DFT results

Cs2MgTe2 (Ibam) by r2SCAN+rVV10 => field gradient Vzz (Cs) -3.36 ×10²¹ V/m², field gradient's asymmetry (Cs) 0.48, quadrupole coupling size (Cs) 0.279 MHz, highest NQR line (Cs) 0.058 MHz, field gradient Vzz (Mg) -0.42 ×10²¹ V/m², field gradient's asymmetry (Mg) 0.35
Y3SbS (Pnma) by r2SCAN+rVV10 => net magnetic moment 0.09 μB per atom
Ag2 Ir1 La6 (P21/c), 193Ir Mössbauer spectroscopy by r²SCAN => isomer shift against Ir metal (Ir) 3.94 mm/s
O12 Pu3 Rb2 Sr1 (P-1) by HSE06 => theoretical band gap 2.73 eV
C30H26Cu3N4O10 (P-1) by r2SCAN+rVV10 => other spins edge below the valence band top 0.06 eV, other spins edge above the conduction band bottom 0.26 eV
K2S2 (P-62m) by r2SCAN+rVV10 => nearest neighbours (S–S) 2.12 Å, nearest neighbours (K–S) 3.12 Å
Ba1 Ga1 In3 (I4mm) by r²SCAN => electrons per atom (filled shells, Ga 4s) 1.1, band centre from the Fermi level (filled shells, Ga 4s) -6.60 eV, electrons per atom (filled shells, Ga 4p) 2.4, band centre from the Fermi level (filled shells, Ga 4p) -2.92 eV
RbPd2Se3 (P-3m1) by r2SCAN+rVV10 => energy above hull 8 meV/atom, cohesive energy 3.65 eV/atom, density 5.64 g/cm³
Cu1 K1 Na1 O10 Si4 (P-1) by r²SCAN => magnetisation 0.051 T
Br12 Ge1 Mn5 (C2/m) by r2SCAN+U+rVV10 => magnetisation 0.12 T
Ca3 Ce2 Hf1 P6 (C2/m) by r²SCAN => electrons per atom (filled shells, Ce 5d) 2.3, electrons per atom (filled shells, Ce 4f) 1.0, band centre from the valence band top (filled shells, Ce 4f) -0.67 eV, electrons per atom (filled shells, Hf 5d) 2.7, electrons per atom (filled shells, P 3p) 4.1, band centre from the valence band top (filled shells, P 3p) -1.61 eV
Ba4 Bi1 I3 (P2/c) by r2SCAN+rVV10 => field gradient Vzz (Bi) -4.89 ×10²¹ V/m², field gradient's asymmetry (Bi) 0.49, quadrupole coupling size (Bi) 49.9 MHz, highest NQR line (Bi) 8.15 MHz